First-principles data

Calculations on ScMo5 (C2/m) with r2SCAN yield a CIE L* of 82, an a* value of 0.00, a b* coordinate in CIELAB colour space of 4 and a chroma C* of 4. Calculations on Ni2ZnAs (P21/c) with r2SCAN yield a CIE L* of 76, an a* value of 2, a b* coordinate in CIELAB colour space of 2 and a chroma C* of 3. Calculations on La2IrGe3 (Fmmm) with r2SCAN yield a CIE L* of 74, an a* value of 1, a b* coordinate in CIELAB colour space of 2 and a chroma C* of 2. Calculations on Sc3RhPt2 (Cmmm) with r2SCAN yield a CIE L* of 75, an a* value of 7, a b* coordinate in CIELAB colour space of 32 and a chroma C* of 33. Calculations on HfZr5Zn4 (P4/mmm) with r2SCAN yield a CIE L* of 79, an a* value of 0.00, a b* coordinate in CIELAB colour space of 1 and a chroma C* of 1. Calculations on NbNiAu (P-6m2) with r2SCAN yield a CIE L* of 83, an a* value of 0.00, a b* coordinate in CIELAB colour space of -5 and a chroma C* of 5. Calculations on Ca3Ni6SiB2 (R-3m) with r2SCAN yield a CIE L* of 76, an a* value of 1, a b* coordinate in CIELAB colour space of 7 and a chroma C* of 7. With r2SCAN, we obtain for La2Rh3CuAs4 (P-4m2) a CIE L* of 68, an a* value of 2, a b* coordinate in CIELAB colour space of -3 and a chroma C* of 3. With r2SCAN, we obtain for Ti2NbMo3 (Imma) a CIE L* of 78, an a* value of 1, a b* coordinate in CIELAB colour space of -1 and a chroma C* of 1. With r2SCAN, we obtain for Y3Pt2Ga4 (C2/m) a CIE L* of 78, an a* value of 1, a b* coordinate in CIELAB colour space of 6 and a chroma C* of 6. With r2SCAN+U, we obtain for Cu3Co4O12 (Im-3) a CIE L* of 65, an a* value of -1, a b* coordinate in CIELAB colour space of 1 and a chroma C* of 1. Calculations on CaYIn2 (P4/mmm) with r2SCAN yield a CIE L* of 83, an a* value of -2, a b* coordinate in CIELAB colour space of -2 and a chroma C* of 3. With r2SCAN, we obtain for FeIr2Pt (I-4m2) a CIE L* of 86, an a* value of -1, a b* coordinate in CIELAB colour space of -1 and a chroma C* of 2. Calculations on CuIrTe4 (C2/m) with r2SCAN+rVV10 yield a CIE L* of 80, an a* value of 2, a b* coordinate in CIELAB colour space of 2 and a chroma C* of 3. With r2SCAN, we obtain for Zr2Ni3Si5 (Ibam) a CIE L* of 76, an a* value of 2, a b* coordinate in CIELAB colour space of 2 and a chroma C* of 3. With r2SCAN, we obtain for V5W4Al (P4/mmm) a CIE L* of 79, an a* value of 1, a b* coordinate in CIELAB colour space of 2 and a chroma C* of 3.